{"formula": "amorphous InGaZnO4 generated with a cooling rate of 270 K/ps", "case": "O atom (bonded to 1 In and 3 Zn at 1.95 to 2.12 Å), defect-free, melt-quenched sample 7", "xc": "r2SCAN with semicore states", "remark": "such values missed their lab check; a learned potential made the glass", "quadrupole coupling C_Q of ¹⁷O [MHz]": 3.77}